Crystal, Case, Functional, Remark, Result
pristine (110) facet of Mo, "ordered monolayer of the alkyne C10H18 (R-C≡CH → RCC* + ½ H2, R = octyl), grafting density 4.77 molecules/nm², 1 per simulation cell", BEEF-vdW on rev-vdW-DF2 geometries, not checked against measurements, energy of reaction per attached molecule starting from the unfunctionalised substrate and the gas (negative if downhill) -3.35 eV; WF of the uncoated surface 4.79 eV
pristine (111) facet of Cu, "ordered monolayer of the phosphonic acid C10H6F17O3P (R-PO(OH)2 → RPO3* + H2, R = 1H,1H,2H,2H-perfluorodecyl), grafting density 3.64 molecules/nm², 2 per simulation cell", optB88-vdW on rev-vdW-DF2 geometries, not checked against measurements, energy of reaction per attached molecule starting from the unfunctionalised substrate and the gas (negative if downhill) -1.91 eV